Simulation summary

[RPBE ΔSCF on r2SCAN+rVV10 geometries] Ru(0001)-(1×1)-H with H in all fcc hollows, C atom (in a molecule with no bond to the surface; bonded to H, O and C) of intact adsorbed benzaldehyde, coverage 0.99 per nm² (remark: its lab check passed, but had no case like this; a charge-transfer final state, so the main line may lie higher): C 1s core-level binding energy (CLBE, Fermi-level reference, aligned to one measured peak) = 285.55 eV